Calculated properties

Calculations on a C atom (in C3H9Si; bonded to 3 H and Si; one of 3 alike) of the adsorbed product of the step O-H* + SiMe3(NMe2) → O-SiMe3* + HNMe2 on α-quartz SiO2(10-10) with 7.6 vicinal silanols per nm² (coverage = 0.76/nm2) with HSE06 ΔSCF on r2SCAN+rVV10 geometries (remark: its lab check passed, but had no case like this; the product may have lower forms) yield a C 1s BE (vs. E_vac of the adsorbate-free surface, one-point calibration to experiment) of 289.54 eV.